Simulation summary

## C15 LuRh2 (100) surface, Lu-terminated, with 2 Rh beneath
DFT (r2SCAN) results
vacuum work function: 3.3 eV

## TaNbC2 [R-3m], (0001) surface, ending in half a plane of Nb over C
DFT (r2SCAN) results
vacuum work function: 3.3 eV

## MgTi3V5O16 (001) surface [P1], terminated by O (out of 3 O), with V beneath
DFT (r2SCAN) results
vacuum work function: 6.6 eV

## SrNi2Al9 (20-21) surface [P6/mmm], NiAl-terminated, with 2 Al beneath
DFT (r2SCAN) results
vacuum work function: 4.1 eV

## SrGaSn (10-14) surface [P63/mmc], Ga-terminated, with Sn beneath
DFT (r2SCAN) results
vacuum work function: 3.7 eV

## Co5Ga3 (001) surface [Cmmm], Co3Ga-terminated, with Co2Ga2 beneath
DFT (r2SCAN) results
vacuum work function: 4.6 eV

## La3Mg2Au3Sn (011) surface [Amm2], La-terminated, with Au beneath
DFT (r2SCAN) results
vacuum work function: 2.5 eV

## Zr6Pd7Al16 [Fm-3m], (110) surface, ending in half a plane of Al over 2 Zr
DFT (r2SCAN) results
vacuum work function: 4.1 eV

## Pd5AlSi (101) surface [P4/mmm], Pd-terminated, with Pd and Pd beneath
DFT (r2SCAN) results
vacuum work function: 4.4 eV

## RhSn [P213], (100) surface, ending in RhSn over Sn
DFT (r2SCAN) results
vacuum work function: 4.4 eV

## Sc2Pd2In (110) surface [P4/mbm], terminated by half a plane of In, with Sc beneath
DFT (r2SCAN) results
vacuum work function: 4.1 eV

## Ca3Au3In (100) surface [Pnma], Ca-terminated, with Ca and In beneath
DFT (r2SCAN) results
vacuum work function: 2.6 eV

## BaGaGe (10-10) surface [P63/mmc], terminated by 0.5 Ba (out of 2 Ba), with Ga (out of GaGe), Ge (out of GaGe), 1.5 Ba (out of 2 Ba) and GaGe beneath
DFT (r2SCAN) results
vacuum work function: 2.6 eV

## Sn5Se6 (131) surface [C2/m], Sn5Se6-terminated, with Sn5Se6 beneath
r²SCAN+rVV10 results
vacuum work function: 4.7 eV

## cubic monostrontium ruthenate (210) surface, terminated by O (out of RuO2), with SrO beneath
DFT (r2SCAN) results
vacuum work function: 4.9 eV
measured: SrRuO3 (Pnma): work function = 5.3 eV

## Zr4N (001) surface [Cmce], Zr-terminated, with 2 Zr beneath
DFT (r2SCAN) results
vacuum work function: 4.3 eV